Compound, Theory, Remark, Migration barrier of the pair of substitutional Mo and a vacancy on W sites (along [1-10]) [eV], Migration barrier of the pair of substitutional Mo and a vacancy on W sites (along [22-1]) [eV], Migration barrier of the Mo interstitial or interstitialcy (along [1-10]) [eV], Migration barrier of the Mo interstitial or interstitialcy (along [22-1]) [eV]
Mo diffusion along the Σ9 (114)[1-10] symmetric tilt grain boundary in bcc W, r2SCAN, this method missed its lab check, 2.02, 2.02, 0.85, 1.55